ZnSi₂O₂N₂ (R3̄m) was studied in r2SCAN+rVV10, where its crystal density equals 4.28 g/cm3 and its energy of cohesion equals 5.54 eV/atom.
Within r²SCAN, B3 beryllium telluride is found to have a crystal density of 5.01 g/cm3, a signed distance to the hull of all other phases (positive above) of -465 meV/atom and an energy of cohesion of 3.50 eV/atom. When BeTe (F-43m) is measured, the density is 5.09 g/cm³ (zincblende, calculated density) and the cohesive energy is 661 kJ/mol (heats of formation).
V₃O₇ (trivanadium heptoxide) (P2₁/m) was studied in r2SCAN+U, where its crystal density equals 3.14 g/cm3 and its D(EF) equals 0.171 per eV per atom. Experiment gives V3O7 (C2/c) a density of 3.46 g/cm³ (single crystal, macroscopic density).
Within r²SCAN, wolframite-type scandium tantalate is found to have a crystal density of 6.89 g/cm3, a signed distance to the hull of all other phases (positive above) of -71 meV/atom and an energy of cohesion of 7.37 eV/atom.
Within r²SCAN, Li₂MoFeAs₂ (P4̄m2) is found to have a crystal density of 5.50 g/cm3, a signed distance to the hull of all other phases (positive above) of 30 meV/atom, an energy of cohesion of 3.68 eV/atom and a D(EF) of 0.18 per eV per atom.
Within r²SCAN, La(CN)₃ (P6₃/m) is found to have a crystal density of 2.61 g/cm3, a signed distance to the hull of all other phases (positive above) of 477 meV/atom and an energy of cohesion of 6.12 eV/atom.
Within r²SCAN, BaAc₂P₂ (P4/nmm) is found to have a crystal density of 5.61 g/cm3, an energy of cohesion of 4.57 eV/atom and a D(EF) of 0.303 per eV per atom.
MnPdF5 (P-1) was studied in r²SCAN, where its crystal density equals 4.77 g/cm3, its signed distance to the hull of all other phases (positive above) equals 48 meV/atom and its energy of cohesion equals 3.86 eV/atom.
Within r2SCAN+U, Rb₂KFeF₅ (Pccn) is found to have a crystal density of 3.43 g/cm3 and a signed distance to the hull of all other phases (positive above) of 104 meV/atom.
Th7Os3 (P63mc) was studied in r²SCAN, where its crystal density equals 13.22 g/cm3, its signed distance to the hull of all other phases (positive above) equals -51 meV/atom, its energy of cohesion equals 6.94 eV/atom and its D(EF) equals 0.92 per eV per atom.
CdAs₂ (cadmium diarsenide) (I4₁22) was studied in r²SCAN, where its crystal density equals 5.71 g/cm3, its signed distance to the hull of all other phases (positive above) equals -31 meV/atom and its energy of cohesion equals 2.42 eV/atom. Experiment gives CdAs2 (I4122) a density of 5.88 g/cm³ (tetragonal).
Within r²SCAN, BaIrP (P2₁3) is found to have a crystal density of 8.71 g/cm3, an energy of cohesion of 5.27 eV/atom and a D(EF) of 0.28 per eV per atom.
CsMo2I2Br5 (I41/amd) was studied in r2SCAN+U+rVV10, where its crystal density equals 4.95 g/cm3.
TlOBr (Pmmn) was studied in vdW-DF3-opt2, where its crystal density equals 7.15 g/cm3 and its signed distance to the hull of all other phases (positive above) equals -4 meV/atom.
Co(OH)₂ (cobaltous hydroxide) (C2/m) was studied in r2SCAN+U, where its crystal density equals 3.82 g/cm3. In experiments on Co(OH)2 (β, C6 type, P-3m1), the density is 3.81 g/cm³.
NaMnP (P4/nmm) was studied in r2SCAN+rVV10, where its crystal density equals 3.27 g/cm3, its signed distance to the hull of all other phases (positive above) equals -145 meV/atom and its energy of cohesion equals 3.41 eV/atom. In the lab, it shows a density of 3.13 g/cm³ (Cu2Sb type, measured density).
Mn₃Cl₅ (P3̄m1) was studied in r2SCAN+U+rVV10, where its crystal density equals 3.14 g/cm3 and its signed distance to the hull of all other phases (positive above) equals 55 meV/atom.
Within r²SCAN, cubic perovskite BaCrO₃ (Pm3̄m) is found to have a crystal density of 6.58 g/cm3, a signed distance to the hull of all other phases (positive above) of 107 meV/atom, an energy of cohesion of 5.39 eV/atom and a D(EF) of 0.54 per eV per atom.
Ba₃BS₄Cl (I4/mcm) was studied in PBE, where its crystal density equals 4.28 g/cm3, its signed distance to the hull of all other phases (positive above) equals 72 meV/atom and its energy of cohesion equals 4.58 eV/atom.
Within r²SCAN, NaZnMnI₅ (R3) is found to have a crystal density of 3.24 g/cm3, a signed distance to the hull of all other phases (positive above) of 116 meV/atom and an energy of cohesion of 2.34 eV/atom.
Within PBE, CeSc₂In (P4/mmm) is found to have a crystal density of 5.70 g/cm3, a signed distance to the hull of all other phases (positive above) of 81 meV/atom, an energy of cohesion of 3.94 eV/atom and a D(EF) of 2.10 per eV per atom.
Within PBE, Zr₅Te₄ (I4/m) is found to have a crystal density of 7.02 g/cm3, a signed distance to the hull of all other phases (positive above) of -41 meV/atom, an energy of cohesion of 5.38 eV/atom and a D(EF) of 0.67 per eV per atom.
Within r²SCAN, SrZn₂N₂ (P3̄m1) is found to have a crystal density of 6.10 g/cm3, a signed distance to the hull of all other phases (positive above) of -6 meV/atom and an energy of cohesion of 3.29 eV/atom.
Within r2SCAN+U, K₂MgCrF₆ (I4/mmm) is found to have a crystal density of 3.27 g/cm3 and a signed distance to the hull of all other phases (positive above) of 29 meV/atom.